Calculated properties

When Ba$_{2}$MnFeO$_{6}$ [C2, #5] is calculated with r²SCAN+U, the largest atomic magnetic moment is 3.31 μB, the saturation magnetisation μ_0M_s is 0.00 T and the FM stabilisation energy against the most favourable competing order is -27 meV per magnetic atom.